Computed values

We ran DFT (r2SCAN) on Al2RuO5 (space group P-1) (remark: the magnetic order is undecided) and found that its total magnetic moment per atom is 0.25 Bohr magnetons per atom.
When AlN (space group P3m1) is calculated with DFT (r2SCAN), the crystallographic density Dx is 3.50 g cm⁻³, the E_hull (compound itself excluded from the hull) is 259 meV atom⁻¹ and the cohesion energy is 5.56 eV atom⁻¹. As measured, AlN (P63mc) has a cohesive energy of 5.76 eV per atom (heats of formation). As measured, AlN (hexagonal, P63mc) has a density of 3.255 g/cm³ (298 K).
When Mo2Mn3Si (space group P6_3/mmc) (double counting: fixed, bands: r2scan, kelvin: 600) is calculated with r2SCAN+DMFT at 600 K with a fixed double counting, paramagnetic, the DMFT gap in the paramagnetic phase is 0.0 eV and the largest dynamically screened local magnetic moment along a single axis in the paramagnetic phase (DMFT) is 1.02 Bohr magnetons.
When Zr6NS5O21F15 (space group P1) is calculated with DFT (r2SCAN), the crystallographic density Dx is 2.71 g cm⁻³, the E_hull (compound itself excluded from the hull) is 87 meV atom⁻¹ and the cohesion energy is 5.24 eV atom⁻¹.
When Sc2RhO5 (space group P-3c1) is calculated with DFT (r2SCAN), the average volume per atom is 11.0 Å³/atom.
We ran hybrid DFT (HSE06) on Ba4Fe5Ga3O16 (space group P1) and found that its average volume per atom is 15.6 Å³/atom.
When BaLaO2 (space group R-3m) is calculated with PET-MAD, harmonic, on a structure that the potential relaxed and DFT didn't, the wavenumber of the lowest-lying q = 0 optical phonon computed with an ML potential (negative for an unstable mode) is 92 cm-1, the highest zone-centre mode wavenumber from an ML force field neglecting LO/TO splitting is 271 cm-1, the lowest phonon frequency at cell-doubling wavevectors from a machine-learning potential (negative if imaginary) is 62 cm-1, the MLIP minimum phonon frequency ω_min (negative if imaginary, otherwise 0) is 0 cm-1, the MLIP maximum phonon frequency is 279 cm-1 and the first moment of the normalised phonon DOS from a machine-learned potential is 177 cm-1.
We ran r2SCAN+DMFT at 600 K with a fixed double counting on CsCrN2 (space group Fd-3m) (double counting: fixed, bands: r2scan, kelvin: 600) and found that its magnetic-ion contribution to the states at the poorer edge of the DMFT gap (0 if there is no gap or a wide band sets it) is 0.00 %.
We ran DFT (r2SCAN) on In2RuO5 (space group Pnma) and found that its crystallographic density Dx is 7.08 g cm⁻³, its E_hull (compound itself excluded from the hull) is 106 meV atom⁻¹ and its cohesion energy is 4.66 eV atom⁻¹.
We ran DFT (r2SCAN) on MgCuZn3 (space group P6_3/mmc) and found that its average volume per atom is 16.9 Å³/atom.
We ran an optimally tuned hybrid (PBE-based) on Cs14(Te3)(PO4)4 (space group P1) and found that its tuned short-range Fock exchange fraction α is 34.5 % and its Wannier spread Ω of the orbital used for tuning is 3.16 Å².
We ran DFT (r2SCAN) on In6B (space group C2/m) and found that its crystallographic density Dx is 6.93 g cm⁻³, its cohesion energy is 2.88 eV atom⁻¹ and its DOS at the Fermi level is 0.37 per eV per atom.
When FeO3 (space group I222) is calculated with r2SCAN+U, the E_form is -0.73 eV atom⁻¹.
We ran r2SCAN+rVV10 on a (0001)-oriented KNbSe2 surface (space group P6_3/mmc) and found that its work function is 2.08 eV.
When Na2Cu3O4 (space group C2/m) is calculated with r2SCAN+U, the crystallographic density Dx is 5.07 g cm⁻³ and the E_hull (compound itself excluded from the hull) is 19 meV atom⁻¹.
When BaY2Mo4O16 (space group C2/c) is calculated with r2SCAN+rVV10, the shear modulus of elasticity is 34 GPa and the modulus of elasticity is 87 GPa.
When NiTiSiO5 (space group P21/m) is calculated with r2SCAN+U (remark: the magnetic order is undecided), the total magnetic moment per atom is 0.25 Bohr magnetons per atom.
When corundum-type Co2O3 is calculated with a test of r2SCAN+U's magnetic order (no splitting calculated), the HSE06-calculated average altermagnetic (AM) splitting of opposite-spin bands is 0.000 eV.
When Li2Fe3O5 (space group C2/m) is calculated with r2SCAN+U, the theoretical smallest valence-to-conduction band separation at the same k-point is 1.28 eV.
When Sr3Nb2CS4 (space group Cmcm) is calculated with DFT (r2SCAN), the crystallographic density Dx is 4.20 g cm⁻³, the E_hull (compound itself excluded from the hull) is 83 meV atom⁻¹, the cohesion energy is 5.55 eV atom⁻¹ and the DOS at the Fermi level is 0.17 per eV per atom.
We ran r2SCAN+U on HoCr2O5 (space group Cmcm) (remark: 4f moments left out; the magnetic order is undecided) and found that its maximum local magnetic moment is 2.09 Bohr magnetons, its saturation magnetisation μ_0M_s is 0.59 T, its modulus of the electron spin polarization P(EF) is 100 % and its lowest energy among non-FM spin configurations, referenced to FM is 0.0 meV per magnetic atom.
We ran DFT (r2SCAN) on Y4Fe3CoB4 (space group Pmm2) (remark: the magnetic order is undecided) and found that its total magnetic moment per atom is 0.04 Bohr magnetons per atom.
When Rh2FeAl (space group P4/mmm) is calculated with DFT (r2SCAN), the crystallographic density Dx is 9.06 g cm⁻³, the E_hull (compound itself excluded from the hull) is 8 meV atom⁻¹, the cohesion energy is 5.50 eV atom⁻¹ and the DOS at the Fermi level is 0.27 per eV per atom.
When BaWC2 (space group P2_1/c) is calculated with r2SCAN+rVV10, the crystallographic density Dx is 8.35 g cm⁻³, the E_hull (compound itself excluded from the hull) is 68 meV atom⁻¹, the cohesion energy is 6.61 eV atom⁻¹ and the DOS at the Fermi level is 0.14 per eV per atom.
We ran r2SCAN+rVV10 on C4P2F12 (space group P-1) and found that its crystallographic density Dx is 2.42 g cm⁻³, its E_hull (compound itself excluded from the hull) is 632 meV atom⁻¹ and its cohesion energy is 4.23 eV atom⁻¹.
We ran DFT (r2SCAN) on Be4SiN4 (space group Pmm2) and found that its E_form is -1.24 eV atom⁻¹.
We ran DFT (r2SCAN) on WFeSi2 (space group P21) and found that its maximum local magnetic moment is 1.89 Bohr magnetons, its saturation magnetisation μ_0M_s is 0.00 T, its modulus of the electron spin polarization P(EF) is 0.00 % and its lowest energy among non-FM spin configurations, referenced to FM is -22 meV per magnetic atom.
We ran DFT (r2SCAN) on Ru3Au5 (space group Pmmn) and found that its E_form is 0.03 eV atom⁻¹.
When a (20-1)-oriented Fe3ReO8 surface (space group C2) is calculated with DFT (r2SCAN), the γ_surf is 0.47 J/m².
When AuGeSb (space group P2_13) is calculated with r2SCAN+D4, the crystallographic density Dx is 9.84 g cm⁻³, the E_hull (compound itself excluded from the hull) is 41 meV atom⁻¹ and the DOS at the Fermi level is 0.28 per eV per atom.
We ran DFT (r2SCAN) on NaSr2ReO6 (space group P2_1/c) and found that its average volume per atom is 13.5 Å³/atom.
We ran DFT (r2SCAN) on a (11-22)-oriented trigonal SrGe2 surface and found that its work function is 3.12 eV.